DFT results

Crystal	Space group	Functional	Remark	Surface energy [J/m²]
CuZrSi (112) surface	#62	DFT (r2SCAN)	-	1.98
cubic ZrOS (210) surface	-	DFT (r2SCAN)	-	1.06
ZrPbO3 (120) surface	#87	DFT (r2SCAN)	-	0.38
Hf3CN2 (103) surface	#71	DFT (r2SCAN)	-	1.79
Ga5La3O12 (211) surface	#230	DFT (r2SCAN)	may be polar	1.46
Ni6Fe5Ge (100) surface	#71	DFT (r2SCAN)	-	2.28
chrysoberyl-type Cr2BeO4 (011) surface	-	r²SCAN+U	may be polar	2.06
Ni16Mn15Ti (100) surface	#225	DFT (r2SCAN)	-	2.15